{"formula": "V3W3Mo", "sg": "P-1, no. 2", "xc": "r2SCAN+SOC", "calculated band gap [eV]": 0.0}
{"formula": "MnPt7Si2(100) surface", "sg": "I4/mmm, no. 139", "case": "film 7.9 angstroms in thickness", "xc": "HSE12s", "remark": "not the ground state", "calculated band gap [eV]": 0.0}
{"formula": "LaRhCuZn", "sg": "R3m, no. 160", "xc": "HSE", "calculated band gap [eV]": 0.0}
{"formula": "TiMnPtAl", "sg": "F-43m, no. 216", "xc": "TASK", "calculated band gap [eV]": 0.6}